{"formula": "L12 TiRh₃", "case": "biaxially strained by +2.4% in the (110) plane", "xc": "r2SCAN", "remark": "doubtful: the k-mesh, or the interpolation on it, may be too coarse", "DOS near EF (about ±0.2 eV) [states/eV per atom]": 0.926}
{"formula": "Zr2FeNi9", "sg": "P4/mmm", "xc": "MACE-MPA-0 (machine-learned potential)", "incompressibility [GPa]": 188}
{"formula": "Mo₄WAl", "sg": "C2/m", "case": "biaxially strained by -1% in the (001) plane", "xc": "HSEsol+SOC", "theoretical energy gap [eV]": 0.0}
{"formula": "BaSnBi₂", "sg": "Cmcm", "xc": "PBEsol", "formation energy [eV atom⁻¹]": -0.5}
{"formula": "LuPtSi", "sg": "I4₁md", "xc": "MACE-MPA-0 (machine-learned potential)", "arithmetic mean of the Voigt and Reuss shear moduli [GPa]": 28.92, "Hill-averaged Young's modulus [GPa]": 80.18, "elastic constant C11 [GPa]": 131.7, "elastic constant C12 [GPa]": 92.93, "elastic constant C13 [GPa]": 118.0, "elastic constant C33 [GPa]": 187.0}
{"formula": "Sn2SSe3", "sg": "Cm", "case": "Cm order with 46% unlike pairs", "xc": "rVV10", "total energy minus that of the Cm configuration in which 50% of pairs are unlike [meV/atom]": 0.216}
{"formula": "Co₂AgAl", "sg": "P4/mmm", "xc": "LDA", "net spin moment [μ_B/atom]": 0.5}
{"formula": "CaBeSe₂", "sg": "I4̄2d", "xc": "PET-OMat-S (machine-learned potential)", "elastic constant C11 [GPa]": 112.1, "elastic constant C12 [GPa]": 43.63, "elastic constant C13 [GPa]": 35.55, "elastic constant C33 [GPa]": 28.21, "elastic constant C44 [GPa]": 21.71}
{"formula": "LaNi₃PtAl₆", "sg": "Amm2", "xc": "HSE06", "DOS near EF (about ±0.4 eV) [states/eV per atom]": 0.338}
{"formula": "vacancy-ordered double perovskite Rb₂SeBr₆", "case": "under an applied pressure of 8 GPa", "xc": "TASK", "CBM effective mass [m₀]": 0.27}
{"formula": "RbMg4As3", "sg": "P4/mmm", "xc": "LMBJ", "hole effective mass (harmonic mean over directions) [m₀]": 0.901}
{"formula": "ordered Hf₀.₇₅Zr₀.₂₅O₂", "sg": "P4̄2m", "xc": "SevenNet-0 (machine-learned potential)", "formation energy [eV atom⁻¹]": -3.5}